DFT results

HSE06 hybrid DFT run on BaSr2MgTe4 (Cmmm) finished: computed minimum direct band gap = 2.352 eV
r2SCAN meta-GGA run on LuPPt (P-6m2) finished: wavenumber of the lowest-lying optical phonon at the Brillouin zone centre (negative if imaginary) = 48.23 1/cm
HSE06 hybrid DFT run on Au4Cu3 (I4/mmm) finished: average DOS within approximately ±0.2 eV of the Fermi level = 0.236 states/eV per atom
MACE-MPA-0 (machine-learned potential) run on RhPdZnGa (F-43m) finished: bulk modulus K = 160 GPa
r2SCAN meta-GGA run on SrCaZnBiAs (Cmc21) finished: mean atomic volume = 28.0 Å³ per atom
r2SCAN meta-GGA run on Ag2CaSe2 (I4/mmm) finished: E_onset (α = 10 μm⁻¹) = 1.857 eV, reflectivity at 589 nm = 37.12 %, refractive index at a wavelength of 589 nm = 3.780, extinction coefficient κ (λ = 589 nm) = 1.095, refractive index at a wavelength of 193 nm = 2.081, extinction coefficient κ (λ = 193 nm) = 1.649
r2SCAN meta-GGA run on Al2C4TaTi5 (P3m1) finished: ρ(300 K) = 35.6 μΩ-cm
SevenNet-l3i5 (machine-learned potential) run on Au2In2SbSn (R3m) finished: E_form = -0.14 eV per atom
vdW-DF run on Sr5CaGeO8 (Immm) (remark: doubtful: it includes the strain energy of another functional's geometry) finished: E_form = -2.88 eV per atom
SevenNet-0+D3(BJ) (machine-learned potential) run on Li2TiO3 (lithium metatitanate) (Cmmm), at the lattice parameters of Li2ZrO3 (remark: without LO-TO splitting) finished: highest optical phonon frequency at Γ = 576 1/cm
r2SCAN meta-GGA run on CsInSe2 (I-4m2), at the lattice parameters of CsInTe2 finished: wavenumber of the lowest-lying optical phonon at the Brillouin zone centre (negative if imaginary) = 25.43 1/cm
PET-OMAD-S (machine-learned potential) run on Pt2SSe (Fmmm), [100] axis strained uniaxially by -2.25% finished: wavenumber of the lowest-lying optical phonon at the Brillouin zone centre (negative if imaginary) = 50.36 1/cm